Computed values

When the reaction Al(Me-amd)I* → Al(Me-amd)* + I* on Al-terminated Ni2Al3(10-11) (Me-amd: N,N'-dimethylacetamidinate) is calculated with RPBE//rev-vdW-DF2 (remark: this method puts whole depositions too far uphill), the reaction energy for separately adsorbed reactants and products is 0.24 eV.